Calculated properties

crystal  space group  system  theory  remark  Bader charge [e]  shortest Si-Si distance [Å]  atomic magnetic moment [μB]
cubic Si  #227  (211)-oriented surface, 18.9 Å slab, a cut that shares one atomic plane's atoms between the two sides, reconstructed in a cell of 3.85 × 18.84 Å, for the Si atom 1.45 Å below the outermost atom  r2SCAN meta-GGA  may depend on the slab's thickness; the slab may have begun to change phase, so it may depend on the thickness  -0.06  2.344  0.26